RPBE gives a (301)-oriented MgPd4Au4 surface (space group I4/mmm, No. 139) a ΔE_ads of undissociated O2 at the RPBE level of -0.18 eV.
RPBE predicts that a (114)-oriented alpha-MgPd3 surface has a ΔE_ads of undissociated O2 at the RPBE level of -0.78 eV.
RPBE predicts that the (001) surface of ε1-Cu3Ge (space group Pmmn) has a ΔE_ads of undissociated O2 at the RPBE level of -0.38 eV.
RPBE predicts that a (0001)-oriented MnPd5 surface (space group P-62m, No. 189) has a ΔE_ads of undissociated O2 at the RPBE level of -0.71 eV.